Simulation summary

Calculations on gaseous TeH(OtBu) (name: (tert-butoxo)hydridotellurium) with binary-encounter-Bethe (BEB) theory on Hartree-Fock orbitals with an ωB97M-V threshold (remark: not checked against measurements) yield a total electron ionization cross section at 10 eV of 0.534 Å², a total electron ionization cross section at 12 eV of 1.19 Å², a total electron ionization cross section at 15 eV of 2.76 Å², a total electron ionization cross section at 20 eV of 6.42 Å², a total electron ionization cross section at 30 eV of 11.8 Å² and a total electron ionization cross section at 50 eV of 16.1 Å². With ωB97M-V/SMD//B3LYP-D4, we obtain for the 2nd intermediate of Hf-O scission in HfO2 wet etching (etchant H3PO4, water solvent, cluster model Hf(OH)F2-OHf(OH)3) (3 further explicit waters, etchant at 1 mol/L, a path on which the metal first binds the new group; at this point: with the bond whole and a new group other than water on the metal) a bond order (Wiberg) of the Hf–O linkage to the departing fragment of 0.30, an intrinsic atomic orbital partial charge on the central hafnium atom of 1.90 e and an IAO charge on the leaving O of -0.69 e. Calculations on the complex formed by nitrogen incorporated on the oxygen sublattice and titanium incorporated on the hafnium sublattice (NO–TiHf) in monoclinic hafnium dioxide (charge +2, spin 1/2, on the O site with 3 Hf at a mean 2.08 Å, about C1 symmetry, nucleus: O with 1 Ti at 1.93 Å and 2 Hf at 2.13 to 2.20 Å, 2.46 Å from the atom with the most spin) with HSE06 yield a Fermi contact hyperfine coupling a_iso of ¹⁷O of -12.2 MHz, a uniaxial hyperfine constant b of the oxygen-17 nucleus (A∥ = a + 2b) of -9.33 MHz, an oxygen-17 quadrupole coupling constant (QCC) of -1.93 MHz, an EFG asymmetry parameter η of 0.39, a Voronoi spin population of the atom of 0.056 electrons and a net s-electron spin within the atom's projector augmented-wave sphere of 0.002 electrons. Calculations on fluorine trapped by the niobium vacancy in niobium diboride (P6/mmm, No. 191) with PBEsol on rescaled r²SCAN geometries (remark: not checked against measurements; the real crystal is probably full of vacancies, unlike this ideal one) yield a base-10 logarithm of the number of vacancies per host atom needed to bind half of the fluorine atoms at 100 °C of -49.7, a base-10 logarithm of the number of vacancies per host atom needed to bind half of the fluorine atoms at 400 °C of -28.0 and a base-10 logarithm of the number of vacancies per host atom needed to bind half of the fluorine atoms at 800 °C of -17.9. With r2SCAN, we obtain for an O atom (bonded to 3 Ga; 2.84 Å from the defect) at interstitial H (charge -1; as a hydroxyl; nearest metals Ga at 2.5 Å, Ga at 2.8 Å, Ga at 2.8 Å, Ga at 2.8 Å and Zn at 3.2 Å) in amorphous gallium-zinc oxide (5:1 Ga:Zn) (remark: such values missed their lab check; a learned potential made the glass; metals trap two of the electrons) a ¹⁷O quadrupolar coupling constant C_Q of 5.53 MHz and an EFG asymmetry parameter η of 0.25. Calculations on gold incorporated on the tantalum sublattice (AuTa) in ditantalum carbide (P-3m1, No. 164) (element-rich limits at μ_i = μ_i(pure element) or where a vacancy formation energy reaches zero, other compounds neglected) with PBEsol on r²SCAN geometries (remark: not checked against measurements) yield a solution energy of Au under Ta-rich conditions, relative to bulk Au of 3.43 eV and a solution energy of Au under C-rich conditions, relative to bulk Au of 2.43 eV. Calculations on interstitial germanium near the interface of a HfO2/SiO2 stack on Si0.75Ge0.25(001) strained to the Si lattice (1.4 Å into the amorphous SiO2 from interface 4, the lower (001) face of Si0.75Ge0.25 against SiO2, bonded to 3 O at charge +2, bonded to 1 H + 1 O + 2 Si at charge 0) with HSE06 (remark: one site in one model; one charge is only metastable; the defect moves or rebonds away from this site; not converged with the cell's size; its depth differs with its charge; this method missed its lab check; includes rebonding) yield a vertical CTL from q = +1 to q = 0 with respect to the Si0.75Ge0.25 VBM of 0.62 eV, a relaxation energy after the vertical transition from charge +1 to 0 of 2.60 eV and a mass-weighted displacement ΔQ between charge states +1 and 0 of 33.0 amu^½ Å. With HSE06, we obtain for N vacancy close to the GaN(0001)/HfO2 interface (GaN side of interface 2, the N-face (000-1) of GaN facing HfO2, 0.9 Å in, 3 Ga and 1 Hf neighbours) (remark: one site in one model; a metastable level; the defect moves or rebonds away from this site; includes a wider rearrangement of the stack; this method missed its lab check; includes rebonding) a vertical CTL from q = +1 to q = +2 with respect to the GaN VBM of 0.16 eV, a relaxation energy after the vertical transition from charge +1 to +2 of 2.82 eV and a mass-weighted displacement ΔQ between charge states +2 and +1 of 18.3 amu^½ Å. Calculations on wz-AlN:Mg,Si with 8.33% Mg and 8.33% Si as percentages of all cation sites ((0001) thin film, in-plane biaxial strain -1%, one Al40Mg4Si4N48 quasirandom supercell, homogeneous ferroelectric switching along the path through the planar h-BN-like configuration) with LDA (remark: the same calculation in r2SCAN+rVV10 missed its lab check; real films switch at far lower fields) yield an intrinsic coercive field from the maximum slope of the switching path, forward of 41.4 MV/cm and a homogeneous-switching coercive field from the path's steepest slope, backward of 41.1 MV/cm. Calculations on the B/Ru(10-10) penetration TS (B at 1.4 at./nm², between its strongest binding sites on the surface and within 2.15 Å below it) with rev-vdW-DF2 yield a largest host-lattice atomic displacement u_max of 0.85 Å and an elastic strain energy stored in the host lattice of 1.76 eV. Calculations on C on O's site next to a vacancy of O in β-Ga2O3 (C2/m) (on the O site with 3 Ga neighbours at a mean 1.91 Å and the O site with 4 Ga neighbours at a mean 2.01 Å, net spin 0 μB at charge +2 and 1 μB at charge +1, in a metastable form at charge +2) with DD-r²SCAN (remark: one charge is never the lowest (negative U); the host also self-traps holes; such values missed their lab check) yield a full width at half maximum of the emission band at 0 K for hole capture at charge +1 of 0.53 eV. With optB88-vdW//rev-vdW-DF2, we obtain for Mo(PhEt) adsorbed on Mo(321) precovered with 13.2 O per nm² (1.67 nm² cell, PhEt: ethylbenzene) (remark: the same calculation in rev-vdW-DF2 missed its lab check on clean surfaces; the layer has a lower arrangement that the search missed) a formation energy E_f with respect to solid molybdenum and gaseous CH4 and H2 of 5.42 eV. Calculations on solid Fe(C8H15N2O)2 (C8H15N2O has SMILES CC([O-])=C(C)N=NC(C)(C)C) (crystallizing as discrete molecules in P21, with Z = 6 for the primitive cell) with r²SCAN-D4//rev-vdW-DF2 (remark: the same calculation in rev-vdW-DF2 missed its lab check on differences between like compounds) yield a sublimation energy at 0 K without ZPE of 115.1 kJ mol⁻¹, an enthalpy of sublimation at 298 K, estimated as the static sublimation energy minus 2RT of 110.1 kJ mol⁻¹ and a D4 dispersion contribution to the static sublimation energy of 79.6 kJ mol⁻¹. With r2SCAN, we obtain for amorphous Ti47N33O20 with one added Na atom (seeded in the largest open-volume sites and relaxed, site-averaged) (remark: a learned potential made the glass) a Q_B(Na) at the TS of the lowest-E_a hop of 0.83 e, a Bader volume of Na at the saddle point of the lowest-barrier hop of 7.1 Å³, a Na magmom at the transition state of the easiest hop of 0 μ_B and a nearest-neighbor distance of Na at the saddle point of the lowest-barrier hop of 2.06 Å. With PBE0-D3(BJ)//ωB97X-D3(BJ), we obtain for the product complex of the gas-phase silylation Al(CH3)2Cl + Si2Cl6 → Al(SiCl3)(CH3)2 + SiCl4 (singlet) (remark: not checked against measurements) a relative enthalpy at 298 K (vs. separated reactants) of 34.4 kJ mol⁻¹. With harmonic transition-state theory on rev-vdW-DF2, we obtain for H2* → 2 H* on Al/Co-terminated CoAl(110) with 7.7 Cl atoms per nm² preadsorbed (supercell area of 0.91 nm²) (remark: this method missed its lab check on clean surfaces' barriers; the program warned about an electronic state) a log10 of the reverse rate constant in s⁻¹ at 300 °C, per site at unit coverages of -4.5 and a log10 of the reactive sticking coefficient at 300 °C, neglecting site blocking by the layer of -11.6.